Computed values

With RPBE//r2SCAN+rVV10, we obtain for the removal of one surface atom as SiCl4(g) on α-quartz SiO₂(0001) with 9.7 nm⁻² geminal silanols, after Cl substitution of 6.3 nm⁻² OH (periodic surface cell, 1.44 nm² in area) (remark: not checked against measurements; a rebuilt layer, which a real surface needn't reach; an upper bound) a removal energy (at the easiest site found, with any ligands taken from the surface) of 0.33 eV.
With PBEsol ΔSCF on HSE06 geometries, we obtain for an O atom (bonded to 1 H at 0.96 Å, 1 Si at 1.67 Å and 1 Hf at 2.43 Å; bonded to the added H; 1.0 Å into the amorphous SiO2 from the interface) at interstitial H (charge +1; 1.3 Å into the amorphous SiO2 from the interface) in a stack of monoclinic HfO₂(001)/amorphous SiO₂ stack (remark: atoms' shifts narrowly missed their lab check; one small model of the interface; includes this model's interface dipole) a core-level O 1s binding-energy shift (relative to the mean line inside the monoclinic HfO2 without the defect) of 3.32 eV, an initial-state part of the O 1s shift (relative to the mean line inside the monoclinic HfO2 without the defect) of 1.68 eV and a final-state (screening) part of the O 1s shift (relative to the mean line inside the monoclinic HfO2 without the defect) of 1.64 eV.